With RPBE//rev-vdW-DF2, we obtain for the reaction Ir(C2H4)2(Cp)* + H* → Ir(C2H4)2* + CpH* on Ir(211) (remark: an adsorbate's ring lies on the surface, and has nearly left its metal; a lower path, on which other bonds change too, may exist; the path's real top is probably higher; only an estimate, as no saddle converged) an activation barrier from the separately adsorbed reactants of 1.54 eV.